compound; symmetry; system; method; result
SrNi₂F₆; P-31m; -; r2SCAN; "volumetric mass density 4.26 g/cc; energy relative to competing phases 15 meV atom⁻¹; cohesive energy Ec 4.72 eV per atom"
MgZn₂Se₃; Cc; -; strained cells' levels (r²SCAN, without spin-orbit coupling); CBM deformation potential E_def 5.3 eV
SnP2Se3S3; R3; -; r²SCAN's bands fitted to HSE06's (with spin-orbit coupling); input bandgap (HSE06+SOC) 1.51 eV
α-Na2PtO3; C2/c; (001) surface; r2SCAN; valence band maximum below the vacuum level 1.29 eV